[PET-OMat-S (machine-learned potential)] LiNa5S6 (Amm2), (001)-plane biaxial strain: -2.25%: strain energy = 3.699 meV atom⁻¹, direction-averaged in-plane stress σip (positive for tension) = -1.262 GPa
[MACE-MPA-0 (machine-learned potential)] CoFe2 (Fmmm), (001)-plane biaxial strain: -3%: strain energy = 28.19 meV atom⁻¹, direction-averaged in-plane stress σip (positive for tension) = -13.45 GPa
[SevenNet-l3i5 (machine-learned potential)] NaLaZr2O6 (Imm2), +3.6% shear strain between [010] and [001]: strain energy = 3.496 meV atom⁻¹, tangential stress = 2.232 GPa
[PBEsol] BiO6Sr2Ta (Amm2), +2% (010) biaxial strain, out-of-plane dimension fixed: strain energy = 4.630 meV atom⁻¹, direction-averaged in-plane stress σip (positive for tension) = 2.430 GPa
[CHGNet 0.3.0+D3(BJ) (machine-learned potential)] O9Pb3TiZr2 (Cm), +1.5% axial strain in the [001] direction: strain energy = 0.978 meV atom⁻¹, σ (uniaxial, tension positive) = 1.580 GPa
[MACE-MPA-0 (machine-learned potential)] Co5Cu (P-3m1), +1.6% (0001) biaxial strain, out-of-plane dimension fixed: strain energy = 7.701 meV atom⁻¹, direction-averaged in-plane stress σip (positive for tension) = 6.607 GPa
[PET-OMat-S (machine-learned potential)] AgBiO2 (C2/m), -1.2% axial strain in the [001] direction: strain energy = 0.543 meV atom⁻¹, σ (uniaxial, tension positive) = -0.729 GPa
[PBE+D3(BJ)] Ga6TeS2Se3 (P321), -3.6% biaxial strain in the (0001) plane, other dimensions held (remark: doubtful): strain energy = 26.57 meV atom⁻¹
[r²SCAN] IrNiSi2Ti2 (P2_1/m), -1.5% axial strain in the [001] direction: strain energy = 2.661 meV atom⁻¹, σ (uniaxial, tension positive) = -3.862 GPa
[PBE] magnesium germanium nitride (MgGeN2) (P3m1), shear strain of +6.75% between the [1-100] and [0001] directions: strain energy = 9.704 meV atom⁻¹, tangential stress = 3.738 GPa
[GFN1-xTB (tight binding)] α-tin, -1.6% axial strain in the [001] direction: strain energy = 0.957 meV atom⁻¹, σ (uniaxial, tension positive) = -0.539 GPa
[PET-OMat-S+D3(BJ) (machine-learned potential)] AlCdInO4 (R3m), shear strain of +4.5% between the [11-20] and [0001] directions: strain energy = 1.865 meV atom⁻¹, tangential stress = 1.021 GPa
[PET-OMat-S (machine-learned potential)] ordered Sn0.125Si0.375Ge0.5 (P3m1), (11-20)-plane biaxial strain: -1%: strain energy = 2.113 meV atom⁻¹, direction-averaged in-plane stress σip (positive for tension) = -1.416 GPa
[PBE] HfTiS4 (Cmmm), +3% biaxial strain in the (001) plane: strain energy = 15.21 meV atom⁻¹, direction-averaged in-plane stress σip (positive for tension) = 3.826 GPa
[PET-OMat-S (machine-learned potential)] InGa2P3 (I-4m2), +1.5% biaxial strain in the (110) plane: strain energy = 3.513 meV atom⁻¹, direction-averaged in-plane stress σip (positive for tension) = 1.612 GPa
[PET-OMat-S (machine-learned potential)] AsCuF3Li4 (P6/mmm), +1.5% axial strain in the [0001] direction: strain energy = 0.764 meV atom⁻¹, σ (uniaxial, tension positive) = 1.217 GPa
[LDA] trigonal tellurium, (0001)-plane biaxial strain: -1.5%: strain energy = 2.195 meV atom⁻¹, direction-averaged in-plane stress σip (positive for tension) = -0.756 GPa
[SevenNet-l3i5 (machine-learned potential)] InN5Sc2Y2 (I4/mmm), (001)-plane biaxial strain: +0.5%: strain energy = 0.668 meV atom⁻¹, direction-averaged in-plane stress σip (positive for tension) = 1.596 GPa
[MACE-MPA-0 (machine-learned potential)] HfO9Pb3Ti2 (P-3m1), (10-10)-plane biaxial strain: -3%: strain energy = 19.81 meV atom⁻¹, direction-averaged in-plane stress σip (positive for tension) = -8.452 GPa
[PET-MAD-S 1.6+D3(BJ) (machine-learned potential)] B1 aluminum nitride, (001)-plane biaxial strain: -3%: strain energy = 23.81 meV atom⁻¹, direction-averaged in-plane stress σip (positive for tension) = -16.90 GPa
[EAM (force field)] WMo (Amm2), +1.5% uniaxial strain along [010]: strain energy = 4.147 meV atom⁻¹, σ (uniaxial, tension positive) = 5.544 GPa
[PET-OMat-S (machine-learned potential)] Br6Cs2CuIn (I4/mmm), (110)-plane biaxial strain: -0.75%: strain energy = 0.365 meV atom⁻¹, direction-averaged in-plane stress σip (positive for tension) = -0.226 GPa
[PET-OMAD-S (machine-learned potential)] HfN3TiZr (P3m1), (0001)-plane biaxial strain: +1.5%: strain energy = 5.547 meV atom⁻¹, direction-averaged in-plane stress σip (positive for tension) = 5.422 GPa
[PET-OMat-S (machine-learned potential)] Cr2MoSi6 (C222), (001)-plane biaxial strain: -0.5%: strain energy = 0.742 meV atom⁻¹, direction-averaged in-plane stress σip (positive for tension) = -1.930 GPa